First-principles data

We ran r²SCAN molecular dynamics on a recoiling Ge atom in SiGe (space group F-43m) (bonded to 4 Si, 144-atom cell at 0 K, kicked about 3° off [100], 52° from pointing at a bonded neighbour, on a line that passes 1.8 Å from the Si atom 4.2 Å ahead, one trajectory after a recoil of 17.2 eV) and found that its number of vacant Ge sites left is 0.00, its number of vacant Si sites left is 1, its number of atoms left out of place (interstitial, shifted or on another element's site) is 2, its number of atoms that took a like atom's site is 1 and its final distance of the struck atom from its site is 5.4 Å.